DFT results

Calculations on the Σ41 (443)[1-10] symmetric tilt grain boundary in bcc Mo with r2SCAN (remark: this method missed its lab check) yield a grain boundary energy of 2.132 J/m² and an excess volume per area of 0.25 Å.
Calculations on Sn_In-Va_Zn in IGZO (InGaZnO4) (P2/m) (ordered rows of Ga and Zn, 0 charge state, total spin 1/2, at the In site 6-fold coordinated by O (average 2.19 Å), near-C1 symmetry) with HSE06 (remark: this charge is never the stable one) yield a net spin on all the Ga atoms of -0.01 electrons, a net spin on all the In atoms of 0.00 electrons, a net spin on all the O atoms of 1.01 electrons, a net spin on all the Sn atoms of 0.00 electrons and a net spin on all the Zn atoms of 0.01 electrons.
With transition-state theory on rev-vdW-DF2//r2SCAN+rVV10, we obtain for the reaction [C5H9O2]* + MoO2Cl2 → Cl* + [C5H9O2]MoO2Cl at a full inhibitor layer of pivalic acid (bound by tBuCOOH + OH* → C5H9O2* + H2O; 2.8 per nm²), less one molecule per cell, on amorphous SiO2 film surface with an areal OH density of 4.1/nm² (1.45 nm² supercell, gas pressure 10 Pa) (remark: not checked against measurements; one patch of a glass that a learned potential made; the slab has a lower form; with estimated vibrations) a log10 of the net rate per site in s⁻¹, ignoring competing reactions (250 °C) of -11.2, a log10 of the net rate per site in s⁻¹, ignoring competing reactions (400 °C) of -9.0 and a log10 of the net rate per site in s⁻¹, ignoring competing reactions (550 °C) of -7.5.
With r2SCAN+rVV10, we obtain for a 4-atom indium cluster on oxygen-covered Ru(0001) (1/4 monolayer, hcp hollows, 2×2) (adsorption only, no surface reaction) (remark: this method missed its lab check; the slab's magnetism may be an artefact) an energy of the heaped or upright form less the flat-lying form of 0.62 eV.